First-principles data

Task: estimate the r2SCAN result for TaFeRhGa (No. 216).
Answer: states at the Fermi level 0.30 per eV per atom

Task: estimate the HSE06 result for KLiWO4·H2O (Pbca).
Answer: calculated least direct gap 6.81 eV, calculated band gap with spin-orbit coupling 6.80 eV and calculated least direct gap with spin-orbit coupling 6.80 eV

Task: estimate the r2SCAN result for Ca2Mg3Ag4 (No. 64).
Answer: energy of formation -0.21 eV/atom

Task: estimate the r2SCAN+rVV10 result for Rb4P3 (No. 63).
Answer: volume 32.8 Å³/atom

Q: What does r2SCAN give for La2PdGe3 (No. 44)?
A: The electrons per atom (filled shells, Ge 4s) is 1.3, the band centre from the Fermi level (filled shells, Ge 4s) is -8.85 eV, the electrons per atom (filled shells, Ge 4p) is 2.8 and the band centre from the Fermi level (filled shells, Ge 4p) is -2.90 eV.

Task: estimate the r2SCAN result for Rb4KNp3O12 (No. 229).
Answer: volume 16.9 Å³/atom

Q: What does r2SCAN shifted to the HSE06 gap give for BaSr4O5 (C2/m)?
A: The onset of direct absorption at 1 per μm is 4.47 eV, the calculated onset above band gap is 0.06 eV, the onset of direct absorption at 10 per μm is 5.03 eV, the direct absorption at 589 nm is 0.00 per μm and the efficiency of an ideal solar cell 0.5 μm thick by direct absorption is 0.0 %.

Task: estimate the r2SCAN result for Sr2IrPt3Ga4 (No. 115).
Answer: elastic constant (C11) 160 GPa, elastic constant (C12) 80.4 GPa, elastic constant (C13) 94.9 GPa, elastic constant (C33) 152 GPa, elastic constant (C44) 44.0 GPa and elastic constant (C66) 38.6 GPa

Q: What does r2SCAN+rVV10 shifted to the HSE06 gap give for K3CeBi3S8 (R-3m)?
A: The refractive index at long wavelengths is 2.50, the electronic permittivity is 6.23, the refractive index at 589 nm is 2.69, the birefringence at long wavelengths is 0.270, the birefringence at 589 nm is 0.375 and the onset of direct absorption at 1 per μm is 2.52 eV.

Q: What does r2SCAN+rVV10 give for Y2SnSe (No. 141)?
A: The shear modulus is 41.9 GPa, the Young's modulus is 104 GPa, the Poisson ratio is 0.24, the density is 5.78 g/cm³, the hydrostatic bulk modulus is 67.6 GPa and the universal anisotropy index is 1.2.

Task: estimate the r2SCAN+U result for Cs2NpI2Br4 (I4/mmm).
Answer: energy of formation -1.78 eV/atom

Task: estimate the r2SCAN result for Pd8AsP2 (No. 12).
Answer: reflectance (450 nm) 44 %, reflectance (550 nm) 53 %, reflectance (633 nm) 57 % and reflectance (650 nm) 57 %

Q: What does r2SCAN give for Sr4MgIn (No. 123)?
A: The resistivity times mean free path along worst axis is 64.3 ×10⁻¹⁶ Ω m² and the spin polarisation of current is 9 %.

Task: estimate the r2SCAN+rVV10 result for Mg(BF4)3 (No. 176).
Answer: quadrupole coupling size (B) 0.433 MHz and highest NQR line (B) 0.241 MHz

Task: estimate the r2SCAN result for NaTiVO5 (No. 15).
Answer: electron mass (at 15° from [101]) 0.73 m_e, electron mass (along b) 1.3 m_e and electron mass (at 12° from [10−1]) 1.7 m_e

Q: What does r2SCAN give for Zr2Pt4AlSi3 (No. 115)?
A: The colour CIELAB (L*) is 76, the colour CIELAB (a*) is -2, the colour CIELAB (b*) is 7 and the colour CIELAB (C*) is 7.

Q: What does r2SCAN give for WNiPt3 (No. 15)?
A: The field gradient Vzz (W) is 9.85 ×10²¹ V/m², the field gradient's asymmetry (W) is 0.11, the field gradient Vzz (Ni) is 3.05 ×10²¹ V/m², the field gradient's asymmetry (Ni) is 0.74, the quadrupole coupling size (Ni) is 11.9 MHz and the highest NQR line (Ni) is 6.49 MHz.

Task: estimate the r2SCAN+rVV10 result for AuInTe2 (No. 60).
Answer: electron mass (along a) 0.28 m_e, electron mass (along c) 0.40 m_e and electron mass (along b) 1.1 m_e

Task: estimate the r2SCAN+rVV10 result for AgAuBr3 (P-1).
Answer: states at the Fermi level 0.24 per eV per atom

Q: What does r2SCAN + spin-orbit coupling give for C12H11ClO4S (P-1)?
A: The valence spin splitting is 0.00 meV, the valence spin splitting coefficient α is 0.00 eV Å, the conduction spin splitting is 0.00 meV and the conduction spin splitting coefficient α is 0.00 eV Å.

Task: estimate the r2SCAN result for Sr2PdAu7 (No. 115).
Answer: states at Fermi level with spin-orbit coupling 0.21 per eV per atom

Q: What does r2SCAN shifted to the HSE06 gap give for RbHgPd2F8 (P-1)?
A: The calculated onset above band gap is 0.07 eV, the onset of direct absorption at 10 per μm is 0.68 eV, the direct absorption at 589 nm is 0.00 per μm and the efficiency of an ideal solar cell 0.5 μm thick by direct absorption is 11.0 %.

Task: estimate the r2SCAN+rVV10 result for USb2O6 (No. 12).
Answer: field gradient Vzz (U) -82.8 ×10²¹ V/m², field gradient's asymmetry (U) 0.61, field gradient Vzz (Sb) -40.9 ×10²¹ V/m², field gradient's asymmetry (Sb) 0.22, quadrupole coupling size (Sb) 537 MHz and highest NQR line (Sb) 159 MHz

Task: estimate the r2SCAN result for ZrCuAs2 (No. 129).
Answer: states at the Fermi level per eV per atom of its element (Zr 4d) 1.09, states at the Fermi level per eV per atom of its element (Cu 3d) 0.080, states at the Fermi level per eV per atom of its element (As 4s) 0.037 and states at the Fermi level per eV per atom of its element (As 4p) 0.17